First-principles data

We ran PBEsol on a (010)-oriented surface of CaMnF$_6$ (C2/m) (8.6 Å film) and found that its E$_{vac}$ − E$_{CBM}$ is 6.43 eV. When a (110)-oriented surface of Zn$_2$SnO$_4$ (Cmmm) (9.6 Å film) is calculated with PBEsol, the E$_{vac}$ − E$_{CBM}$ is 5.11 eV. As measured, Zn2SnO4 (Fd-3m) has an electron affinity of 4.33 eV. We ran LDA on the (11-20) surface of LaScO3 (P-6m2) (14.8 Å film) and found that its E$_{vac}$ − E$_{CBM}$ is 4.42 eV. When a (110)-oriented surface of BeH$_2$ (I$\bar{4}$2d) (13.9 Å film) is calculated with HSE06, the E$_{vac}$ − E$_{CBM}$ is 3.14 eV. We ran HSE03 on the V$_\text{Sb}^{0}$ defect (3-fold site) in a sheet of Sb$_2$S$_3$ (30-atom cell) (remark: doubtful) and found that its E$_{vac}$ − E$_{CBM}$ is 5.19 eV. When a (110) surface slab of TaOsSb (about 13 Å thick (on the ordered crystal's own axes)) is calculated with HISS+SOC, the E$_{vac}$ − E$_{CBM}$ is 4.10 eV. When the (001) surface of Ra2GeO4 (I4/mmm) (13.3 Å film) is calculated with HISS, the E$_{vac}$ − E$_{CBM}$ is 0.60 eV. We ran HSE06 on the (010) surface of Zr2N2O (C2/m) (4.3 Å film) and found that its E$_{vac}$ − E$_{CBM}$ is 1.89 eV. When a (100)-oriented surface of orthorhombic In$_2$W$_3$O$_{12}$ (13.5 Å film) is calculated with AM05, the E$_{vac}$ − E$_{CBM}$ is 4.30 eV. When a (010)-oriented surface of ordered In$_{0.25}$Al$_{0.75}$As$_{0.75}$Sb$_{0.25}$ (Cm) (6.3 Å film) is calculated with LDA, the E$_{vac}$ − E$_{CBM}$ is 4.94 eV. We ran EV93 on a (11$\bar{2}$0)-oriented surface of Cs$_2$KI$_3$ (P$\bar{3}$m1) (7.9 Å film) and found that its E$_{vac}$ − E$_{CBM}$ is 1.74 eV. When a (11$\bar{2}$0)-oriented surface of BaIrGeO$_6$ (P312) (7.7 Å film) is calculated with HSE06 (remark: not the ground state), the E$_{vac}$ − E$_{CBM}$ is 5.78 eV. When a (111)-oriented surface of Rb$_2$RuI$_6$ (Fm$\bar{3}$m) (19.1 Å film) is calculated with HISS, the E$_{vac}$ − E$_{CBM}$ is 4.77 eV. We ran r2SCAN on a (100)-oriented surface of Ni$_4$ZnO$_5$ (C2/m) (12.8 Å film) (remark: not the ground state; doubtful) and found that its E$_{vac}$ − E$_{CBM}$ is 4.67 eV. We ran PBEsol+D3(BJ) on a (010)-oriented surface of Cu$_2$SnS$_3$ (Fdd2) (17.1 Å film) and found that its E$_{vac}$ − E$_{CBM}$ is 4.89 eV. We ran r2SCAN on the (100) surface of TlGaSe2 (I4/mcm) (15.9 Å film) and found that its E$_{vac}$ − E$_{CBM}$ is 5.00 eV.